{"compound": "Y2AgSn3", "space_group": "Fmmm", "method": "r²SCAN", "minimum silver–tin bond distance d_min [Å]": 2.74, "minimum yttrium–tin bond distance d_min [Å]": 3.24}
{"compound": "Sc4AsP2Se", "space_group": "#10", "method": "r²SCAN", "imaginary part of the dielectric constant due to interband transitions at 3 eV": 11, "imaginary part of the dielectric constant due to interband transitions at 5 eV": 9.6}
{"compound": "Rb3Y(BO3)2", "space_group": "#164", "method": "r²SCAN", "average Bader charge of Rb [e]": 0.84, "average Bader charge of Y [e]": 2.29, "average Bader charge of B [e]": 2.39, "average Bader charge of O [e]": -1.60}
{"compound": "Nb2S2IBr", "space_group": "#44", "method": "r²SCAN+rVV10 shifted to the HSE06 gap", "real part of the refractive index for E ∥ a at 589 nm": 4.57, "real part of the refractive index for E ∥ b at 589 nm": 2.88, "refractive index for 589 nm light polarised parallel to the c-axis": 2.90}
{"compound": "C15H15N3O5S", "space_group": "#2", "method": "r²SCAN+rVV10", "atomic volume [Å^3/atom]": 9}
{"compound": "Ca5FeO6", "space_group": "C2/m", "method": "r²SCAN+U shifted to the HSE06 gap", "refractive index n (λ → ∞)": 1.90, "high-frequency dielectric constant ε∞": 3.62, "refractive index at a wavelength of 589 nm": 1.94, "long-wavelength refractive-index anisotropy": 0.007, "birefringence (λ = 589 nm)": 0.008, "Vd": 33}
{"compound": "Y6Fe2Ge", "space_group": "Immm", "method": "r²SCAN", "magnetic moment per atom [μB/atom]": 0.0}
{"compound": "CuPt-ordered In2SbAs", "method": "r²SCAN+rVV10", "elastic stiffness C11 [GPa]": 88.8, "elastic stiffness C12 [GPa]": 34.5, "elastic stiffness C13 [GPa]": 30.1, "elastic stiffness C33 [GPa]": 96.5, "elastic stiffness C44 [GPa]": 21.5, "elastic stiffness C14 [GPa]": -8.0}
{"compound": "Ag5PtCl12", "space_group": "#2", "method": "r²SCAN+rVV10", "calculated direct gap Eg^dir [eV]": 0.49, "calculated band gap including spin-orbit coupling [eV]": 0.33}
{"compound": "RbLi2Ga2(BO3)3", "space_group": "#13", "method": "r²SCAN", "electronic band gap at the r2SCAN level without SOC [eV]": 4.59}
{"compound": "RbPbPaS4", "space_group": "#74", "method": "r²SCAN+rVV10", "minimum protactinium–sulfur bond distance d_min [Å]": 2.58, "minimum lead–sulfur bond distance d_min [Å]": 2.92, "minimum rubidium–sulfur bond distance d_min [Å]": 3.17}
{"compound": "PbCe2Cl2", "space_group": "#164", "method": "r²SCAN+rVV10", "E_form [eV/atom]": -1.8}
{"compound": "Cu2P3O9", "space_group": "C2/m", "method": "r²SCAN+U", "magnetic moment per atom [μB/atom]": 0.1}
{"compound": "HfCuIn", "space_group": "#186", "method": "r²SCAN", "CIELAB lightness L*": 73, "a*": 3, "b* value": -1, "chroma C*": 3}
{"compound": "BaEu2Si3O10", "space_group": "#11", "method": "r²SCAN", "Vzz at the Ba nucleus [×10²¹ V/m²]": 8.81, "EFG asymmetry parameter η at the Ba site": 0.58, "Ba quadrupolar coupling constant CQ (absolute value) [MHz]": 50.3, "position of the highest-frequency peak in the barium NQR spectrum [MHz]": 26.5}
{"compound": "RhPt3Sb4", "space_group": "#10", "method": "r²SCAN", "density of states at the Fermi level [per eV per atom]": 0.41}
{"compound": "Hf2CuGe4", "space_group": "#63", "method": "r²SCAN", "E_form [eV/atom]": -0.4}
{"compound": "Ca3IrIn3Sn2", "space_group": "P-62m", "method": "r²SCAN", "E_form [eV/atom]": -0.6}
{"compound": "Hf2V3Mo", "space_group": "#166", "method": "r²SCAN", "imaginary part of the dielectric constant due to interband transitions at 3 eV": 20, "imaginary part of the dielectric constant due to interband transitions at 5 eV": 8.8}
{"compound": "TiTaCrIr", "space_group": "#216", "method": "r²SCAN", "calculated band gap including spin-orbit coupling [eV]": 0.00}
{"compound": "Pa2PI2", "space_group": "#164", "method": "r²SCAN+rVV10", "density of states at the Fermi level [per eV per atom]": 0.58}
{"compound": "YNiC2", "space_group": "Amm2", "method": "r²SCAN", "bulk modulus B [GPa]": 166}
{"compound": "K2NaLiS2", "space_group": "#72", "method": "r²SCAN", "hole effective mass along a [m₀]": 1.6, "mh* (∥ c) [m₀]": 1.6, "hole effective mass along b [m₀]": 40}
{"compound": "Tm3Mg2Al2", "space_group": "Cmmm", "method": "r²SCAN", "CIELAB lightness L*": 79, "a*": -1, "b* value": 1, "chroma C*": 2}